When a complex of Hf-site Nb and a Hf-site vacancy (NbHf–VHf) in monoclinic HfO2 (space group P21/c, no. 14) is calculated with HSE06 hybrid DFT (remark: the host may rearrange around Nb_Hf–v_Hf(+1); the host may rearrange around Nb_Hf–v_Hf(0); Nb_Hf–v_Hf can rearrange into a lower defect), the metastable (+/0) thermodynamic transition level above the valence band edge is 1.88 eV and the metastable (+/0) thermodynamic transition level below the conduction band edge is 3.81 eV.